DFT results

[PBEsol+DMFT] TiVFeCo [F4̄3m]: highest long-lived on-site d-electron moment in the paramagnetic (PM) phase = 0.715 μB, largest unscreened (instantaneous) d-shell local moment = 1.964 μB, mass enhancement m*/m = 1.975
[PBEsol+DMFT] L12 Pd₃Fe: highest long-lived on-site d-electron moment in the paramagnetic (PM) phase = 2.990 μB, largest unscreened (instantaneous) d-shell local moment = 3.100 μB